Calculated properties

compound; symmetry; system; functional; remark; result
4H-SiC; P63mc; silicon on the carbon site paired with a vanadium atom occupying a silicon lattice site, 4H polytype, charge 0, spin 1/2, on the quasi-cubic site of C and the quasi-cubic site of Si, about C1 symmetry, nucleus: C with 3 Si at 1.85 to 1.86 Å and 1 V at 1.97 Å, 1.97 Å from the atom with the most spin; r²SCAN on HSE06 geometries; -; integrated spin magnetization in the atom's Voronoi volume 0.007 electrons
bare Pd(111); -; ordered monolayer of the phosphonic acid C6H7O3P (R-PO(OH)2 → RPO3H* + ½ H2, R = phenyl), 3.81 molecules per nm², 2 per cell; optB88-vdW on rev-vdW-DF2 geometries; "not checked against measurements; r2SCAN+rVV10's magnetism here may be an artefact"; grafting energy per molecule from the vapour onto the ungrafted surface (favourable when negative) -1.60 eV
clean Si(001)-2×1, with one As atom just under the site; -; reaction SiH2Cl2(g) → SiHCl2* + H* (dissociative adsorption) at the two atoms of one dimer (bare Si and bare Si), 2.36 nm² cell; transition-state theory on HSE06-D3(BJ)//r²SCAN+rVV10; "r2SCAN+rVV10 missed its lab check on barriers; its electronic state is in doubt"; "log10 k (s⁻¹) for barrier crossing from the adsorbed state, 800 °C 9.5; log10 k (s⁻¹) for barrier crossing from the adsorbed state, 1000 °C 9.9"
reaction TaCp(CO)4* → TaCp(CO)3* + CO* on N-terminated ε-TaN(10-11); -; -; optB88-vdW//rev-vdW-DF2; the same calculation in rev-vdW-DF2 missed its lab check; "barrier height from the adsorbed reactant to the transition state 0.46 eV; transition-state energy relative to the gas-phase reactant -3.44 eV"
reaction 2 Mo((CH3)3CN)2(N(CH3)2)2(g) + 29/2 (CH3)2NNH2(g) → Mo2N(s) + 36 CH2NH(g) + 17 CH4(g); -; -; r²SCAN+rVV10//rev-vdW-DF2; this method missed its lab check, putting depositions too far uphill; "electronic reaction energy ΔEr 18.11 eV; reaction free energy at 200 °C with each gas at 1 bar -13.52 eV; reaction free energy at 300 °C with each gas at 1 bar -19.31 eV; reaction free energy at 400 °C with each gas at 1 bar -25.02 eV"
bare wurtzite ZnO(10-10); -; reaction ZrCl4 → ZrCl3* + Cl* (dissociative adsorption), 1.34 nm² cell; HSE06-D3(BJ)//r²SCAN+rVV10; -; "theoretical thin-slab band gap including surface states before the reaction 2.51 eV; slab HOMO energy vs. vacuum before reaction -6.72 eV; vacuum-aligned lowest empty level of the slab before the surface reaction -4.21 eV; theoretical thin-slab band gap including surface states at the transition state 2.56 eV; theoretical thin-slab band gap including surface states with the products adsorbed 2.55 eV"
bare α-Al2O3 (0001) substrate; -; "N atom (in C8H24N4Ta; bonded to 2 C and Ta, and to Al of the surface; one of 2 alike) of reacted Ta(NMe2)5 (split into C8H24N4Ta (on Al and O) and C2H6N (on Al)), coverage 0.73 per nm²"; r²SCAN ΔSCF on r²SCAN+rVV10 geometries; "not checked against measurements; other products may be lower"; "core-level N 1s binding-energy shift relative to N bonded to 2 C and Ta in gaseous Ta(NMe2)5, a mean over 5 such atoms 1.42 eV; initial-state term of the N 1s BE shift, ref. N bonded to 2 C and Ta in gaseous Ta(NMe2)5 (average of 5 such atoms) 2.03 eV; core-hole screening contribution to the nitrogen 1s shift relative to N bonded to 2 C and Ta in gaseous Ta(NMe2)5, mean of 5 such atoms -0.61 eV"
thermal ALD of CoSi2 on Co/Si-terminated CoSi2(110) from Co(iPr-amd)2, then SiH3N(CH3)2; -; doses: 10 Pa for 2 s then 100 Pa for 10 s, with 5 s purges, iPr-amd: N,N'-diisopropylacetamidinate; a mean-field microkinetic model on r²SCAN+rVV10//rev-vdW-DF2 (worse than guessing on published processes); "this model missed its lab check; the precursor already loosens a ligand as it lands; the model has no sink for the precursor's carbon, so any that stays limits growth; the precursor may be bound too weakly, as this method favours another spin; no growth of CoSi2, with solid C favoured; that may be false, as this functional puts deposition too far uphill"; "net Co loading per cycle at T = 100 °C 0.00 atoms/nm²; net Si loading per cycle at T = 100 °C 0.00 atoms/nm²; net Co loading per cycle at T = 200 °C 0.00 atoms/nm²; net Si loading per cycle at T = 200 °C 0.00 atoms/nm²; net Co loading per cycle at T = 300 °C 0.00 atoms/nm²; net Si loading per cycle at T = 300 °C 0.00 atoms/nm²"
beta-Ga2O3; C2/m; Au on Ga's site, on the Ga site with 6 O neighbours at a mean 2.00 Å, net spin 0 μB at charge +2 and 1 μB at charge +1; HISS; such values missed their lab check; spectral width of the emission at T = 0 K (e⁻ capture, initial q = +2) 0.58 eV
the reaction N2O* → NO* + N* on Mo(110) precovered with 4.5 N(CH3)2 per nm²; -; 1.12 nm² cell; rev-vdW-DF2; "this method missed its lab check on clean surfaces' barriers; an adsorbed state may be short-lived; it may split as it lands; the layer rearranges into a higher form than its reference, and a lower one may exist; no saddle, as the path falls straight to the products"; top of the proposed energy profile, referenced to the adsorbed reactant 0.24 eV
initially bare diamond(100), with symmetric dimers (2×1), then modified (added F: 7.9 per nm²); -; recoil ejection of F from the surface, kick along the outward normal to the F atom, which has 1 F-C bond to the surface and is outermost, 1.01 nm² cell at 0 K; DFT (r2SCAN); Bader's method divides the host's own bonds unreliably; pre-recoil average Bader net charge of the carbon atoms bonded to it 0.60 e
Ge(100)-(2×1), with one SH and one H on each dimer, and every SH on the same side of the row; -; reaction S-H* + SiH3(NiPr2) → S-SiH3* + HNiPr2 (first ligand exchange), 1.28 nm² cell; transition-state theory on r²SCAN+rVV10; this method missed its lab check on barriers; "log10 k (s⁻¹) for barrier crossing from the adsorbed state, 100 °C 8.7; log10 k (s⁻¹) for barrier crossing from the adsorbed state, 200 °C 9.4; log10 k (s⁻¹) for barrier crossing from the adsorbed state, 300 °C 9.9; log10 k (s⁻¹) for barrier crossing from the adsorbed state, 400 °C 10.2"
amorphous SiO2 on β-Ga2O3(-201); -; "O atom (bonded to 3 Si at 1.77 to 1.79 Å; 4.8 Å from the defect's centre; 4.2 Å into the amorphous SiO2 from the interface) at an O vacancy (charge +2; 1.3 Å into the amorphous SiO2 from the interface) in a stack"; HSE06 ΔSCF; "atoms' shifts narrowly missed their lab check; one small model of the interface; includes a wider rearrangement of the stack; atoms move off their sites"; O 1s core-level shift (CLS) referenced to the same atom in the defect-free cell 2.56 eV
m-ZrO2; -; hafnium atom occupying a zirconium lattice site paired with a nitrogen atom occupying an oxygen lattice site (HfZr–NO), charge 0, spin 1/2, on the O site with 3 Zr at a mean 2.09 Å, about C1 symmetry, nucleus: N with 1 Hf at 2.11 Å and 2 Zr at 2.12 to 2.20 Å, part of the defect and with the most spin; r²SCAN on HSE06 geometries; this charge is never the stable one; "CQ(¹⁴N) 6.47 MHz; integrated spin magnetization in the atom's Voronoi volume 0.829 electrons"
amorphous In-Zn mixed oxide with a molar In-to-Zn ratio of 1:2; -; In atom (bonded to 6 O at 2.15 to 2.27 Å), defect-free, quenched sample 7; HSE06 on r²SCAN geometries; "such values missed their lab check, which had only other elements; a learned potential made the glass"; QCC C_Q for In-115 95 MHz
amorphous SiBCN with 8% H (modelled as Si28B24N54C8H10); -; reaction Si-N + CH3OH → Si-OCH3 + H-N of one molecule with one Si-N bond, at one 1.75 Å bond picked as typical, with the attacked Si bonded to 4 N, and the leaving N to 3 Si at angles of 99° and 125° to the bond, in the product; r²SCAN+rVV10; "the glass is a bond-switching model; other bonds change too; the attacked bond doesn't fully break"; "r(Si_attacked–N_leaving) 1.80 Å; d(Si–O) between the attacked atom and the O from the molecule 2.26 Å; r(O_mol···H_transferred) 2.16 Å; N(leaving)–H(transferred) distance 1.04 Å"
surface reaction Ir(acac)(CO)2* -> Ir(CO)2* + acac* on the (111) surface of Ir precovered with 3.7 NH per nm²; -; 1.61 nm² cell, acac: acetylacetonate; harmonic transition-state theory on rev-vdW-DF2; "this method missed its lab check on clean surfaces' barriers; the layer has a lower arrangement that the search missed; the barrier may be far too high, as the path may not begin at the reactant's lowest pose; the layer rearranges into a higher form than its reference, and a lower one may exist; the search may have missed a lower arrangement of the layer; DFT didn't follow the whole path; may be too fast, as any rise to the separated fragments isn't counted"; "log10(k1/s⁻¹), forward step, T = 200 °C -2.5; log10(k1/s⁻¹), forward step, T = 300 °C 0.2; log10(k1/s⁻¹), forward step, T = 400 °C 2.1; log10(sr) at 300 °C, with sr the reactive sticking coefficient without blocking by the layer 0.0"
amorphous In-Zn mixed oxide with a molar In-to-Zn ratio of 5:1; -; "O atom (bonded to 3 In and 1 Zn; 3.65 Å from the defect) at an O vacancy (charge +2; the missing O was bonded to 2 In and 1 Zn; nearest metals Zn at 2.3 Å, In at 2.3 Å, In at 2.5 Å, Zn at 3.0 Å and Zn at 3.1 Å)"; DFT (r2SCAN); "not checked against measurements; a learned potential made the glass; without the cell's charged background, about 0.2 eV higher per unit of positive charge; with the core hole its sign may differ"; "initial-state ΔBE(O 1s) vs. the O mean in the defect-free film -0.31 eV; defect-induced initial-state shift in the O 1s binding energy of the same atom 0.03 eV"
splitting of an adsorbed CN species into atomic C and atomic N, both adsorbed on Pt(111); -; -; r²SCAN+rVV10//rev-vdW-DF2; "the same calculation in rev-vdW-DF2 missed its lab check; the saddle has no imaginary mode on a rigid slab; a much lower path may exist"; barrier height from the adsorbed reactant to the transition state 1.44 eV
rutile SnO2; P42/mnm; silver atom occupying a tin lattice site (AgSn), net spin 2 μB at charge -1 and 1 μB at charge -2; DD-r²SCAN; -; "transition level ε(−/2−) measured from the VBM 3.27 eV; transition level ε(−/2−) measured down from the CBM 0.72 eV"
bixbyite In2O3(001) capped with amorphous Al2O3; -; "O vacancy (charge +2; 0.1 Å into the amorphous Al2O3 from the interface; nearest its centre are O at 1.9 Å, Al at 1.9 Å and O at 2.1 Å) in a stack"; PBEsol on HSE06 geometries; "atoms' shifts narrowly missed their lab check; one small model of the interface; includes a wider rearrangement of the stack"; "defect-induced O 1s core-level binding-energy shift without final-state effects, for an individual atom 3.3 Å from the defect centre 1.26 eV; defect-induced O 1s core-level binding-energy shift without final-state effects, for an individual atom 3.4 Å from the defect centre 0.26 eV; defect-induced Al 2p core-level binding-energy shift without final-state effects, for an individual atom 3.5 Å from the defect centre 0.76 eV; defect-induced In 3d core-level binding-energy shift without final-state effects, for an individual atom 3.6 Å from the defect centre 0.81 eV; defect-induced Al 2p core-level binding-energy shift without final-state effects, for an individual atom 3.7 Å from the defect centre 0.08 eV"
monoclinic HfO2; -; sulfur atom occupying an oxygen lattice site paired with fluorine in an interstitial position (S_O–F_i), charge 0, spin 1/2, on the O site with 3 Hf at a mean 2.08 Å, about C1 symmetry, nucleus: F with 3 Hf at 2.24 to 2.52 Å, 4 O at 2.38 to 2.55 Å and 1 S at 2.54 Å, part of the defect, 2.54 Å from the atom with the most spin; r²SCAN on HSE06 geometries; this charge is never the stable one; integrated spin magnetization in the atom's Voronoi volume 0.017 electrons
pristine (0001) facet of Co; -; ordered monolayer of the amine C10H6F17N (R-NH2 → RNH2*, R = 1H,1H,2H,2H-perfluorodecyl), 3.17 molecules per nm², 1 per cell; BEEF-vdW on rev-vdW-DF2 geometries; "not checked against measurements; uncertain by about 0.2 μB"; coating-induced spin moment change of the ferromagnetic slab -0.3 μB per molecule
BPSG dielectric containing three boron and two phosphorus atoms per 14 silicon atoms (represented by Si28B6P4O75); -; reaction B-O + HBr → B-Br + H-O of one molecule with one B-O bond, at one 1.38 Å bond picked as typical, with the attacked B bonded to 3 O, and the leaving O to 1 B and 1 P at an angle of 142° to the bond; r²SCAN on r²SCAN+rVV10 geometries; "the same calculation in r2SCAN+rVV10 missed its lab check on reaction energies; the glass is a bond-switching model"; ΔrE relative to the infinitely separated molecule and glass, negative if exoergic 1.17 eV